r2SCAN run on LaIrPdGa₂ (P4/nmm, tetragonal) finished: formation energy from the elements = -0.84 eV per atom
rVV10 run on ordered HfS₀.₅Te₁.₅ (C2/m, monoclinic), 2D form, 1L finished: vacuum work function = 4.88 eV
PET-OMat-S (machine-learned potential) run on Ta5W4Al (P4/mmm), (110) surface, 6.9 Å film finished: surface energy per unit area = 2.65 J m⁻²
PET-OMat-S (machine-learned potential) run on Mg₃Gd₂Ni₂ (Cmmm, orthorhombic), (110) slab, 11.4 Å thick film finished: surface energy per unit area = 0.92 J m⁻²
r2SCAN run on ZrInAl2 (I-4m2), (100) surface, 8.0 Å film (remark: doubtful) finished: mean density of states in a window of roughly ±0.2 eV centred on E_F = 0.519 states/eV per atom
PBEsol run on Hf2TiGeO8 (P2/m), neutral O vacancy (next to 2 Ge and 1 Hf), 24-atom cell, from the pure elements finished: E_f = 4.80 eV
HSE06 run on TiZnGa (P-6m2), neutral Ga-on-Ti antisite, 36-atom cell, from the pure elements (remark: doubtful: it includes the strain energy of another functional's geometry) finished: E_f = 1.61 eV
HSE06 run on Ta4NbC5, (001) film, about 9 Å thick, with V for the outermost Ta finished: calculated band-gap energy = 0.00 eV
r2SCAN run on K₂IrBr₆ (C2/m, monoclinic), (001) slab, 17.8 Å thick film finished: magnetization M = 0.11 μB/atom
PBEsol run on UCo2Si2 (Fmmm), neutral H interstitial, 30-atom cell finished: maximum host-atom displacement = 0.071 angstrom
HISS run on Cs₂NiBr₅ (I4mm, tetragonal), (100) slab, 15.0 Å thick film finished: calculated band-gap energy = 1.16 eV
SOGGA run on Hg₃SSe₂ (Cmc2₁, orthorhombic) finished: G_H = 14.15 GPa, Hill Young's modulus E_H = 39.13 GPa, Hill-averaged Poisson ratio = 0.383, v_L (polycrystal) = 3.053 km s⁻¹, transverse sound velocity v_t of the polycrystalline aggregate = 1.331 km s⁻¹, Θ_D (elastic) = 148.4 K